Computed values

1. SrPa(BO$_{3}$)$_{2}$ (R-3, no. 148): r2SCAN meta-GGA energy of formation -3.16 eV/atom
2. Zr$_{2}$NbSn (P4/mmm, no. 123): r2SCAN meta-GGA energy of formation -0.33 eV/atom